{"formula": "β-Si3N4", "sg": "P63/m", "case": "vacancy of N next to interstitial H, charge -3, spin 1/2, on the N site with 3 Si at a mean 1.74 Å, about Cs symmetry, nucleus: Si with 4 N at 1.69 to 1.77 Å, 3.41 Å from the atom with the most spin", "xc": "DD-PBE0 on HSE06 geometries", "remark": "the isotropic part lacks core polarization", "²⁹Si Fermi contact term [MHz]": -44.1, "A_dip(²⁹Si) (A∥ = A_iso + 2A_dip) [MHz]": -2.20}
{"formula": "diamond cubic Si", "sg": "Fd-3m", "case": "Al on Si's site next to interstitial Cr, charge +1, spin 2, about Cs symmetry, nucleus: Si with 3 Si at 2.35 to 2.37 Å, 1 Al at 2.55 Å and 1 Cr at 2.65 Å, 2.65 Å from the atom with the most spin, mean of 2 alike", "xc": "PBEsol on HSE06 geometries", "remark": "the isotropic part lacks core polarization", "²⁹Si Fermi contact term [MHz]": 4.63, "A_dip(²⁹Si) (A∥ = A_iso + 2A_dip) [MHz]": 1.97}
{"formula": "alpha-quartz O2Si", "case": "Si-site Nb, charge 0, spin 1/2, about C2 symmetry, nucleus: Si with 4 O at 1.61 Å, 3.22 Å from the atom with the most spin, mean of 2 alike", "xc": "DD-PBE0 on HSE06 geometries", "remark": "the isotropic part lacks core polarization", "²⁹Si Fermi contact term [MHz]": -4.23, "A_dip(²⁹Si) (A∥ = A_iso + 2A_dip) [MHz]": -0.79}
{"formula": "4H-CSi", "sg": "P6_3mc, No. 186", "case": "complex formed by antisite Si on the C sublattice and a C vacancy, 4H polytype, charge +1, spin 1/2, on the quasi-cubic site of C and the quasi-cubic site of C, about C1 symmetry, nucleus: Si with 3 C at 1.85 to 1.89 Å, 3.2 Å from the atom with the most spin", "xc": "DD-PBE0 on HSE06 geometries", "remark": "the isotropic part lacks core polarization", "²⁹Si Fermi contact term [MHz]": -81.9, "A_dip(²⁹Si) (A∥ = A_iso + 2A_dip) [MHz]": -17.7}